Al₄Ta₂Y [I4/mmm, #139] by DFT (r2SCAN) -> ρλ product along the least favorable axis 19.6 ×10⁻¹⁶ Ω m²
Bi₄PdSi₂Ti₈ [I4̄2m, #121] by DFT (r2SCAN) -> cell volume per atom 19 A^3/atom
AsNi₂PSr₂ [P6̄m2, #187] by DFT (r2SCAN) -> rigidity modulus 41.6 GPa, Young's modulus of elasticity 106 GPa, transverse contraction ratio 0.28, ρ 5.33 g/cc, bulk modulus 77.6 GPa, universal elastic anisotropy index 0.13
In₆YZr₅ [Immm, #71] by DFT (r2SCAN) -> bulk modulus B 91 GPa
CeGa₂I₆In [R3, #146] by r2SCAN+U -> density of states effective mass for electrons 23 m_e, 300 K effective density of conduction-band states N_C 2.8e+21 per cm³, energy separation to the next conduction band of the same spin 0.00 eV, exchange splitting between the conduction band minima of the two spin channels 0.88 eV, effective mass (holes) 0.81 m_e, density-of-states mass m_d* for holes 0.70 m_e
BBrC₃CsF₉ [P2₁3, #198] by DFT (r2SCAN) -> magnitude of the B quadrupole coupling constant 1.82 MHz, highest nuclear quadrupole resonance frequency of boron 0.911 MHz, principal EFG component V_zz at the C site -5.51 ×10²¹ V/m², C quadrupolar asymmetry parameter η_Q 0.01, principal EFG component V_zz at the Br site 46.0 ×10²¹ V/m², Br quadrupolar asymmetry parameter η_Q 0.00
CsCmTe₄ [P4/nbm, #125] by r2SCAN+rVV10 -> formation energy relative to the convex hull 0.0 meV/atom, cohesion energy 3.58 eV atom⁻¹, ρ 6.57 g/cc, net magnetisation 0.00 μB per formula unit, formation energy with SOC -1.073 eV atom⁻¹
Br₃ClPbRb₂ [Immm, #71] by r2SCAN with spin–orbit coupling -> magnitude of the valence-band spin splitting 0.00 meV, valence-band spin-splitting coefficient α 0.00 eV Å, spin splitting of the conduction band 0.00 meV, conduction-band spin-splitting coefficient α 0.00 eV Å